1. LaC2BrO6 (space group C2/c, #15): r²SCAN number of 5d electrons per lanthanum atom in filled states 1.0, DOS-weighted average of E − E_VBM over occupied La 5d states -3.87 eV, number of 4f electrons per lanthanum atom in filled states 0.2, DOS-weighted average of E − E_VBM over occupied La 4f states -2.41 eV, number of 2p electrons per carbon atom in filled states 1.4, DOS-weighted average of E − E_VBM over occupied C 2p states -5.73 eV
2. Ti7Zn (space group I4/mmm): r²SCAN plasma frequency ω_p 2.17 eV, Fermi-surface rms average of v_F 1.63 ×10⁵ m/s, ρλ 18.6 ×10⁻¹⁶ Ω m², lowest free-carrier plasma energy 1.64 eV, highest plasma frequency ω_p in any direction 2.40 eV, resistivity–mean free path product along the best axis 15.5 ×10⁻¹⁶ Ω m²